* InGaAl2Sb4 [I-42m]: HSE06@PBE theoretical electronic band gap 1.1 eV
* tetragonal CaHBr (calcium hydride bromide) [P4/nmm, no. 129], free-standing 2D crystal, N = 3 layers: GGA-PBE theoretical electronic band gap 4.1 eV
* monoclinic Cd₄S₄Se₃TeZn₄ [Pm, no. 6]: HSE06+D3(BJ) theoretical electronic band gap 1.4 eV
* tetragonal MoO₆Te [P4mm, no. 99]: GGA-PBEsol (remark: doubtful) theoretical electronic band gap 0.3 eV